Relaxed structures from a DFT study of interstitial H at the As core of the 90° Shockley partial in AlAs (F-43m)

They can include metastable forms and reference structures, such as a clean host or a free molecule. Learned potentials proposed many of the starting structures, and made any amorphous part.

The defect in the dipole's cell (Al288As288H, charge -1), relaxed in r2SCAN:
577
Lattice="19.6482 -19.728 0.0167 22.0094 19.728 -0.0284 0 0 16.0645" pbc="T T T"
As 20.433 -16.857 0.021
Al 22.731 -16.03 0.02
As 15.679 -13.563 0.021
As 22.628 -13.568 0.01
Al 18.003 -12.738 0.018
As 10.99 -10.273 0.027
As 17.975 -10.272 0.01
Al 20.297 -9.453 0.005
As 20.334 -6.989 0.002
Al 29.497 -6.264 0.008
Al 8.611 -6.128 0.021
As 29.527 -3.824 -0.004
As 8.518 -3.671 0.022
As 36.238 -3.738 0.042
Al 3.814 -2.866 0.017
As 38.208 -0.422 -0.005
Al 1.107 0.413 0.026
Al 7.934 0.4 0.041
As 35.47 2.826 0.027
Al 37.788 3.697 0.007
Al 16.688 3.762 -0.009
As 30.66 6.096 0.029
As 16.754 6.204 -0.001
As 23.638 6.171 -0.008
Al 19.049 7.011 -0.007
Al 25.97 6.983 -0.002
Al 32.996 6.961 0.015
As 26.002 9.448 -0.001
As 19.064 9.462 0.001
Al 14.453 10.231 0.017
Al 21.365 10.288 -0.006
Al 28.33 10.273 0.011
As 21.32 12.746 -0.005
As 28.3 12.74 -0.002
Al 16.698 13.537 0.012
Al 23.628 13.568 -0.008
As 23.513 16.026 -0.014
Al 18.858 16.851 -0.001
Al 31.831 -3.1 0.142
As 3.444 -0.419 0.079
Al 35.848 0.353 0.095
Al 30.653 3.603 0.076
As 14.42 12.676 0.055
Al 13.975 0.617 0.247
As 31.808 -0.651 0.272
Al 11.652 0.606 1.36
As 12.257 -3.578 1.86
Al 24.367 0.424 1.927
As 10.971 2.933 1.92
As 16.978 -16.849 2.033
Al 19.286 -16.021 2.03
As 19.174 -13.561 2.023
As 26.067 -13.528 1.99
Al 14.479 -12.765 2.031
Al 21.484 -12.741 2.017
As 14.475 -10.28 2.019
As 21.447 -10.28 2.011
As 28.338 -10.278 1.989
Al 23.753 -9.453 2.008
Al 30.654 -9.519 2
Al 9.83 -9.404 2.038
Al 16.811 -9.449 2.02
As 30.644 -7.086 2
As 16.853 -6.978 2.02
As 23.778 -6.996 2.004
As 9.841 -6.91 2.026
Al 19.19 -6.16 2.011
Al 26.087 -6.191 1.998
Al 12.19 -6.063 1.955
As 5.032 -3.673 2.033
As 19.326 -3.697 2.013
As 26.18 -3.73 1.991
Al 21.665 -2.86 1.995
Al 28.484 -2.926 1.999
Al 14.699 -2.817 1.983
As 28.799 -0.464 1.979
As 34.622 -0.458 2.028
As 22.015 -0.41 1.979
Al 17.542 0.411 2.024
Al 39.333 0.42 1.996
As 4.229 2.867 2.006
As 17.769 2.872 1.999
As 24.698 2.874 1.981
Al 34.227 3.565 2.045
Al 20.07 3.709 1.998
Al 27.072 3.668 1.987
Al 6.491 3.752 1.966
Al 13.236 3.796 1.966
As 27.146 6.141 1.999
As 34.155 6.073 2.016
As 13.297 6.232 1.998
As 20.178 6.169 2.001
Al 29.495 6.947 2.04
Al 8.716 7.009 1.954
Al 15.603 6.996 2.005
Al 22.488 7.001 2
As 15.609 9.44 2.019
As 29.518 9.438 2.018
As 22.521 9.463 2.003
Al 17.903 10.269 2.008
Al 24.839 10.289 2.004
As 17.86 12.721 2.011
As 24.809 12.753 2.003
Al 20.151 13.557 2.004
Al 27.131 13.591 2.007
As 20.034 16.011 1.997
Al 22.322 16.849 1.993
As 22.006 19.303 1.996
Al 32.926 -6.251 2.091
Al 7.357 -2.794 2.064
Al 35.14 -2.831 2.059
As 15.269 -0.422 2.058
Al 4.649 0.421 2.062
As 31.793 2.749 2.123
As 32.906 -3.81 2.189
As 7.029 -0.345 2.182
Al 31.138 0.362 2.389
As 11.794 -0.39 3.674
Al 11.2 -2.761 3.929
Al 27.671 0.413 3.914
Al 35.894 0.382 3.888
Al 9.867 3.783 3.95
As 20.444 -16.854 4.037
Al 22.744 -16.028 4.035
As 15.688 -13.56 4.033
As 22.631 -13.57 4.025
Al 18.01 -12.737 4.029
Al 24.929 -12.745 4.014
As 10.991 -10.28 4.039
As 17.981 -10.274 4.023
As 24.884 -10.293 4.012
Al 20.301 -9.455 4.019
Al 27.188 -9.496 4
Al 13.315 -9.404 4.018
As 27.183 -7.057 4.004
As 20.338 -6.994 4.015
As 13.335 -6.912 3.996
Al 29.499 -6.337 4.005
Al 22.653 -6.163 4.01
Al 15.694 -6.123 4.026
Al 8.684 -6.01 4.037
As 29.494 -3.92 3.981
As 15.798 -3.656 4.033
As 22.777 -3.704 4.004
As 36.282 -3.747 4.034
As 8.714 -3.493 4.043
Al 3.794 -2.875 4.032
Al 18.18 -2.851 4.017
Al 25.094 -2.882 3.996
As 3.452 -0.422 4.026
As 25.373 -0.425 3.979
As 38.245 -0.418 4.01
Al 1.132 0.419 4.015
Al 14.09 0.392 4.033
Al 20.91 0.425 4.016
As 28.215 2.835 4.023
As 35.489 2.842 4.036
As 14.325 2.865 3.959
As 21.209 2.878 4.002
As 7.567 3.012 4
Al 16.622 3.691 3.998
Al 23.54 3.711 3.991
Al 37.803 3.704 4.01
As 9.86 6.229 3.956
As 16.722 6.151 4.009
As 23.65 6.176 4.002
Al 12.157 7.018 4
Al 19.023 6.98 4.006
Al 25.982 6.999 4.002
Al 32.996 6.954 4.022
As 19.05 9.437 4.01
As 12.151 9.455 4.006
As 26.024 9.472 4.008
Al 14.46 10.23 4.028
Al 21.353 10.273 4.011
Al 28.356 10.315 4.017
As 21.313 12.732 4.01
As 28.361 12.803 4.009
Al 16.717 13.532 4.023
Al 23.619 13.559 4.009
As 23.499 16.016 4.003
Al 18.891 16.855 4.01
As 18.571 -0.409 4.072
Al 30.64 3.596 4.118
As 30.655 6.088 4.069
As 14.441 12.668 4.057
Al 31.715 -3.045 4.204
Al 8.049 0.612 4.274
As 31.227 -0.629 4.739
Al 10.37 0.602 5.383
As 28.907 -0.618 5.754
As 34.885 -0.46 5.942
As 10.982 2.936 5.936
Al 19.288 -16.022 6.048
As 19.172 -13.561 6.04
As 26.065 -13.526 6.037
Al 14.516 -12.723 6.037
Al 21.484 -12.743 6.035
As 14.491 -10.252 6.024
As 21.445 -10.282 6.029
As 28.34 -10.277 6.01
Al 23.752 -9.457 6.018
Al 30.649 -9.5 6.032
Al 9.83 -9.405 6.044
Al 16.825 -9.44 6.029
As 30.644 -7.062 6.034
As 16.864 -6.977 6.021
As 23.774 -7.002 6.018
As 9.84 -6.912 6.042
Al 19.198 -6.16 6.022
Al 26.085 -6.212 6.013
Al 12.187 -6.062 6.024
As 26.164 -3.759 6.006
As 5.009 -3.704 6.032
As 19.331 -3.702 6.015
As 12.247 -3.574 6.023
Al 28.478 -3.034 5.978
Al 21.667 -2.864 6.013
Al 35.146 -2.924 6.033
Al 7.322 -2.811 6.035
As 22.016 -0.416 6.02
Al 24.328 0.444 5.995
Al 39.371 0.429 6
As 4.219 2.873 6.033
As 17.744 2.868 6.011
As 24.678 2.89 6.008
Al 13.269 3.727 5.976
Al 20.059 3.699 6.006
Al 27.034 3.709 6
Al 34.302 3.689 6.048
Al 6.491 3.752 6.034
As 13.292 6.18 5.994
As 20.171 6.162 6.013
As 27.133 6.172 6.019
As 34.202 6.158 6.032
Al 8.718 7.006 5.976
Al 15.592 6.98 6.017
Al 22.485 6.991 6.01
Al 29.481 6.976 6.049
As 15.606 9.428 6.033
As 22.517 9.453 6.016
As 29.512 9.458 6.031
Al 17.905 10.251 6.019
Al 24.835 10.276 6.016
As 17.871 12.7 6.02
As 24.8 12.738 6.015
Al 20.159 13.553 6.022
Al 27.12 13.569 6.012
As 20.049 16.011 6.017
Al 22.336 16.854 6.018
As 22.058 19.315 6.016
As 16.974 -16.847 6.051
Al 32.946 -6.284 6.084
As 32.92 -3.846 6.148
Al 14.659 -2.793 6.06
As 6.754 -0.411 6.107
Al 4.481 0.411 6.073
Al 17.372 0.421 6.065
As 31.963 2.822 6.146
As 14.988 -0.347 6.181
Al 32.65 0.442 6.428
As 10.223 -0.407 7.682
Al 10.836 -2.786 7.938
As 25.543 -0.415 7.931
Al 27.928 0.422 7.861
Al 35.974 0.391 7.931
As 22.636 -13.561 8.043
Al 18.009 -12.734 8.049
Al 24.925 -12.701 8.031
As 17.978 -10.269 8.042
As 24.898 -10.251 8.028
Al 27.209 -9.457 8.017
Al 13.324 -9.428 8.036
Al 20.301 -9.45 8.037
As 13.364 -6.954 8.011
As 20.337 -6.986 8.034
As 27.229 -7.002 8.022
Al 22.657 -6.16 8.026
Al 29.54 -6.218 8.036
Al 15.713 -6.147 8.031
As 29.609 -3.753 8.025
As 36.279 -3.79 8.031
As 15.846 -3.691 8.025
As 22.787 -3.695 8.02
Al 18.204 -2.867 8.027
Al 25.111 -2.863 8.003
As 18.572 -0.424 8.02
As 38.285 -0.432 8.013
Al 20.887 0.429 8.007
As 7.63 2.876 8.014
As 21.194 2.881 8.019
As 28.245 2.862 7.982
As 14.405 3.015 8.01
Al 23.524 3.718 8.014
Al 37.807 3.708 8.036
Al 9.885 3.765 7.95
Al 16.688 3.762 8.022
As 9.855 6.208 7.978
As 16.754 6.204 8.027
As 23.635 6.176 8.024
Al 12.161 6.981 8.002
Al 19.049 7.01 8.025
Al 25.966 6.99 8.029
Al 32.994 6.969 8.037
As 12.155 9.421 8.009
As 19.064 9.461 8.032
As 25.999 9.454 8.031
Al 14.457 10.221 8.044
Al 21.367 10.284 8.028
Al 28.328 10.277 8.04
As 21.324 12.741 8.031
As 28.299 12.743 8.029
Al 16.72 13.492 8.027
Al 23.632 13.565 8.028
As 23.519 16.022 8.027
Al 18.889 16.831 8.025
As 20.442 -16.853 8.06
Al 22.738 -16.024 8.055
As 15.683 -13.556 8.052
As 10.989 -10.267 8.057
Al 8.61 -6.126 8.053
As 8.518 -3.67 8.055
Al 3.82 -2.868 8.055
As 3.461 -0.419 8.124
Al 1.133 0.419 8.08
Al 7.932 0.4 8.075
As 35.484 2.831 8.057
Al 30.647 3.629 8.095
As 30.655 6.114 8.056
As 14.43 12.665 8.081
Al 31.93 -3.021 8.216
Al 13.975 0.616 8.279
As 32.49 -0.615 8.723
Al 11.652 0.605 9.392
As 34.765 -0.61 9.822
As 12.257 -3.577 9.892
As 28.817 -0.474 9.913
Al 24.365 0.43 9.948
As 26.066 -13.528 10.023
Al 21.486 -12.738 10.049
As 21.45 -10.278 10.042
As 28.336 -10.281 10.021
Al 30.651 -9.529 10.03
Al 23.757 -9.45 10.039
As 30.64 -7.097 10.03
As 23.785 -6.992 10.032
Al 19.19 -6.16 10.042
Al 26.095 -6.186 10.025
Al 12.191 -6.061 9.987
As 19.325 -3.696 10.043
As 26.189 -3.724 10.012
Al 21.664 -2.858 10.024
Al 28.497 -2.936 10.017
Al 14.699 -2.816 10.016
As 22.014 -0.407 10.007
Al 39.33 0.431 10.036
As 4.231 2.867 10.043
As 10.971 2.931 9.951
As 17.767 2.874 10.032
As 24.695 2.879 10.01
Al 20.069 3.712 10.033
Al 27.064 3.68 10.014
Al 6.492 3.752 9.999
Al 13.236 3.794 9.998
As 34.15 6.081 10.04
As 13.297 6.23 10.029
As 20.176 6.172 10.036
As 27.143 6.15 10.03
Al 8.715 7.007 9.985
Al 15.604 6.989 10.036
Al 22.487 7.002 10.036
As 15.612 9.432 10.049
As 29.515 9.449 10.048
As 22.52 9.463 10.04
Al 17.905 10.26 10.043
Al 24.839 10.289 10.041
As 17.863 12.713 10.05
As 24.81 12.752 10.041
Al 20.155 13.549 10.04
Al 27.132 13.59 10.042
As 20.037 16.007 10.038
Al 22.325 16.848 10.032
As 22 19.303 10.039
As 16.983 -16.843 10.066
Al 19.295 -16.016 10.066
As 19.175 -13.558 10.055
Al 14.479 -12.763 10.06
As 14.474 -10.279 10.05
Al 9.83 -9.4 10.069
Al 16.811 -9.449 10.051
As 16.852 -6.978 10.052
As 9.841 -6.908 10.058
Al 32.933 -6.316 10.13
As 5.034 -3.674 10.071
Al 35.15 -3.042 10.054
Al 7.359 -2.795 10.099
As 15.269 -0.421 10.092
Al 4.655 0.421 10.106
Al 17.541 0.413 10.059
Al 34.203 3.58 10.056
Al 29.489 6.963 10.067
As 7.033 -0.345 10.22
As 31.763 2.782 10.151
As 32.892 -3.883 10.251
Al 31.053 0.408 10.411
As 11.795 -0.39 11.707
Al 27.691 0.416 11.88
Al 24.927 -12.747 12.047
As 24.881 -10.295 12.044
Al 20.299 -9.457 12.05
Al 27.184 -9.5 12.033
As 27.177 -7.06 12.034
As 20.337 -6.996 12.044
As 13.336 -6.911 12.028
Al 29.494 -6.349 12.036
Al 22.652 -6.164 12.037
As 29.482 -3.931 12.007
As 22.777 -3.703 12.029
Al 18.182 -2.85 12.049
Al 25.095 -2.88 12.017
Al 11.201 -2.761 11.962
As 25.389 -0.423 11.99
As 38.121 -0.424 11.982
Al 20.915 0.424 12.049
Al 35.745 0.409 11.983
As 28.215 2.838 12.042
As 14.326 2.865 11.992
As 21.21 2.878 12.035
As 7.567 3.01 12.033
Al 16.622 3.691 12.032
Al 23.541 3.71 12.026
Al 37.795 3.696 12.037
Al 9.868 3.78 11.982
As 9.859 6.225 11.987
As 16.721 6.151 12.044
As 23.651 6.174 12.036
Al 12.156 7.012 12.032
Al 19.022 6.982 12.044
Al 25.983 6.996 12.04
As 12.148 9.447 12.037
As 26.025 9.469 12.043
Al 21.352 10.273 12.048
As 28.362 12.802 12.044
Al 23.617 13.558 12.046
As 23.495 16.016 12.043
Al 18.872 16.849 12.036
As 20.444 -16.854 12.073
Al 22.745 -16.028 12.069
As 15.677 -13.568 12.064
As 22.629 -13.571 12.057
Al 18.004 -12.743 12.061
As 10.992 -10.276 12.07
As 17.977 -10.279 12.055
Al 13.316 -9.402 12.051
Al 15.695 -6.122 12.058
Al 8.685 -6.011 12.071
As 36.269 -3.762 12.096
As 15.799 -3.655 12.066
As 8.716 -3.495 12.077
Al 3.792 -2.875 12.069
As 3.442 -0.423 12.064
As 18.575 -0.408 12.105
Al 1.118 0.418 12.059
Al 14.09 0.392 12.067
As 35.453 2.856 12.051
Al 30.627 3.634 12.146
As 30.648 6.115 12.097
Al 32.995 6.959 12.054
As 19.048 9.441 12.052
Al 14.463 10.204 12.064
Al 28.356 10.315 12.053
As 14.446 12.635 12.099
As 21.31 12.733 12.051
Al 16.714 13.51 12.067
Al 31.697 -3.051 12.238
Al 8.052 0.611 12.31
As 31.162 -0.631 12.683
Al 10.372 0.602 13.418
As 28.852 -0.631 13.752
As 28.333 -10.284 14.042
Al 23.744 -9.464 14.049
As 23.763 -7.009 14.048
Al 26.073 -6.221 14.042
As 26.141 -3.767 14.033
As 19.335 -3.702 14.045
Al 28.455 -3.058 14.006
Al 21.672 -2.866 14.042
As 34.836 -0.459 14.044
As 22.032 -0.418 14.048
Al 24.35 0.437 14.023
Al 39.268 0.415 14.026
As 10.983 2.936 13.969
As 17.745 2.868 14.045
As 24.683 2.885 14.04
Al 13.269 3.728 14.009
Al 20.061 3.697 14.04
Al 27.042 3.693 14.038
As 13.292 6.18 14.027
As 20.172 6.161 14.048
Al 8.715 7 14.007
Al 22.486 6.99 14.044
As 24.8 12.736 14.049
Al 27.12 13.567 14.046
Al 22.317 16.859 14.048
As 21.987 19.316 14.032
As 16.954 -16.853 14.078
Al 19.274 -16.031 14.077
As 19.163 -13.569 14.072
As 26.062 -13.529 14.069
Al 14.516 -12.724 14.074
Al 21.476 -12.75 14.066
As 14.491 -10.252 14.056
As 21.438 -10.288 14.06
Al 30.644 -9.51 14.063
Al 9.831 -9.408 14.079
Al 16.825 -9.441 14.062
As 30.629 -7.075 14.068
As 16.866 -6.978 14.053
As 9.841 -6.914 14.075
Al 32.934 -6.308 14.112
Al 19.199 -6.161 14.053
Al 12.188 -6.063 14.057
As 5.01 -3.705 14.065
As 12.248 -3.574 14.056
Al 35.107 -2.925 14.092
Al 7.322 -2.812 14.067
Al 14.661 -2.793 14.093
As 6.754 -0.413 14.139
Al 4.481 0.41 14.104
Al 17.375 0.421 14.098
As 31.947 2.849 14.15
As 4.219 2.872 14.066
Al 34.285 3.696 14.096
Al 6.491 3.75 14.066
As 27.137 6.159 14.053
As 34.201 6.163 14.064
Al 15.593 6.977 14.055
Al 29.482 6.974 14.092
As 15.606 9.424 14.075
As 22.518 9.452 14.051
As 29.513 9.456 14.067
Al 17.9 10.26 14.061
Al 24.836 10.274 14.051
As 17.859 12.714 14.075
Al 20.148 13.563 14.056
As 20.026 16.024 14.053
As 32.896 -3.877 14.167
As 14.99 -0.347 14.214
Al 32.586 0.46 14.32
H 30.407 -0.614 15.727
As 10.224 -0.407 15.715
Al 27.931 0.392 15.942
As 13.365 -6.956 16.043
Al 25.107 -2.872 16.043
Al 10.837 -2.787 15.971
As 25.542 -0.426 15.974
Al 20.897 0.425 16.037
As 28.252 2.838 16.02
As 7.631 2.876 16.046
As 14.406 3.016 16.043
Al 23.529 3.711 16.048
Al 9.885 3.766 15.983
As 9.855 6.209 16.011
Al 12.161 6.984 16.036
As 12.154 9.424 16.043
Al 24.917 -12.712 16.063
As 24.883 -10.265 16.06
Al 27.193 -9.479 16.05
Al 13.324 -9.431 16.069
As 27.193 -7.034 16.055
Al 22.653 -6.164 16.06
Al 15.715 -6.148 16.064
As 15.848 -3.692 16.057
As 22.783 -3.7 16.054
Al 18.208 -2.868 16.059
As 18.579 -0.426 16.051
As 21.197 2.877 16.05
